First-principles data

Ni2CoRuGe4 (space group #6), under biaxial strain of +1.5% in the (001) plane by optB86b-vdW → calculated energy gap 0.00 eV